compound; case; method; remark; result
diamond cubic elemental silicon; Sb(Si)–Se(Si), total spin moment of 0 μB in the +1 charge state and 1 μB in the 0 charge state; HISS; "it has rearranged away from the named sites; from an extrapolated curve; such barriers missed their lab check, and real ones can be far lower"; classical barrier for electron capture at charge state +1 (configuration-coordinate diagram) 0.03 eV
gas-phase dissociation Co(allyl)(CO)3 → Co(CO)3 + allyl; -; ωB97M-V//ωB97X-D3(BJ); "not checked against measurements; the double hybrid and the other functionals disagree"; BDE(0 K) 2.11 eV
gaseous SO⁻; doublet, anion of: sulfur monoxide; ωB97X-D3(BJ); -; "Hirshfeld charge on S -0.52 e; Hirshfeld charge on O -0.48 e; S Hirshfeld spin population 0.60; O Hirshfeld spin population 0.40"
a-InGaZnO4 obtained at a quenching rate of 270 K ps⁻¹; "O atom (bonded to 1 Ga and 3 Zn; to 1 Ga and 2 Zn without the defect; 2.84 Å from the defect) at interstitial H (charge -1; as a hydroxyl; nearest metals Ga at 2.6 Å, Zn at 2.6 Å, Ga at 2.7 Å, Zn at 2.7 Å and In at 3.0 Å)"; LAK on r²SCAN geometries; "such values missed their lab check; a learned potential made the glass; it may ionize in a larger cell; metals trap two of the electrons, and in HSE06 such forms are almost never as stable as charge +1; includes a lasting rearrangement of the glass"; C_Q (e²qQ/h) of ¹⁷O -1.81 MHz
the reaction (CH3)3CNH* → (CH3)3CN* + H* on Si-terminated hexagonal MoSi2(10-11); -; RPBE//rev-vdW-DF2; not checked against measurements; ΔE_rxn (species adsorbed separately) 0.14 eV
face-centered cubic metallic rhodium; Mn(Rh)–V(Rh), ground-state configuration along the migration path; r²SCAN; -; "site-projected magnetic moment at the solute, μ_solute 3.7 μ_B; defect-induced change in total magnetic moment 2.0 μ_B"
reaction Mo(EtCp)* + O* → Mo(cyclo[C(CH2CH2)CHCHCHCH])* + OH* on Mo(110); -; RPBE//rev-vdW-DF2; -; barrier height from the separately adsorbed reactants 2.06 eV
Zr adatom on bare TiN(100); -; rev-vdW-DF2; "the same calculation in r2SCAN+rVV10 missed its lab check on metal adatoms; the program warned about an electronic state"; adsorption energy relative to the free atom (negative = bound) -3.974 eV
bare Ru(0001) slab; "reaction [C2H2N3]H* + Ru(EtCp)2 → [C2H2N3]Ru(EtCp)* + EtCpH (Ru(EtCp)2 = bis(ethylcyclopentadienyl)ruthenium) at a full inhibitor layer of 1,2,4-triazole (bound by triazole → C2H3N3*; 3.8 per nm²), less one molecule per cell,, slab cell with a surface area of 1.57 nm²"; rev-vdW-DF2//r²SCAN+rVV10; "not checked against measurements; an unconfirmed saddle"; "apparent barrier (transition state vs. separated reactants) 1.68 eV; activation barrier from the adsorbed state 2.56 eV"
Cl at the coincidence interface of Cu(111) with N-terminated wurtzite AlN(000-1); one solute atom per 0.72 nm², matched at 13:9 surface cells, rotated by 13.9°, AlN strained by -2.2% and -2.2%; RPBE; "not checked against measurements; an idealized interface, with no sites tried inside the AlN"; segregation energy at the most stable site, relative to a substitutional site in bulk Cu (negative = favorable segregation) -1.21 eV
clean C54-TiSi2(001) with adsorbed N2H4; adsorbed as the whole molecule, 0.64 per square nanometre; RPBE; "the thin slab distorts; the surface is metastable, as it has a lower form"; shortest bond from adsorbate N to surface Ti 2.28 Å
amorphous In-Ga-Zn oxide (In:Ga:Zn = 5:1:6); "Zn atom (bonded to 4 O; 2.89 Å from the defect) at interstitial H (charge -1; as a hydroxyl; nearest metals Zn at 2.4 Å, Zn at 2.5 Å, In at 2.7 Å, Zn at 2.9 Å and Zn at 3.3 Å)"; r²SCAN; "such values missed their lab check; a learned potential made the glass; it may ionize in a larger cell; metals trap two of the electrons, and in HSE06 such forms are almost never as stable as charge +1"; "C_Q(⁶⁷Zn) 10.5 MHz; quadrupolar asymmetry 0.87"